ordered Na0.5Li1.5BeF4 in No. 51 by r2SCAN → volume 9.9 Å³ per atom
Ba2ZnMoO6 in No. 225 by r2SCAN+U → magnetic moment 0.00 μB per atom